With HSE06 on r2SCAN geometries, we obtain for an In atom (bonded to 6 O at 2.07 to 2.42 Å) in amorphous InGaZnO<sub>4</sub> generated with a cooling rate of 3 K/ps (defect-free quenched configuration #4) (remark: such values missed their lab check, which had only other elements; a learned potential made the glass) a ¹¹⁵In C_Q of -268 MHz.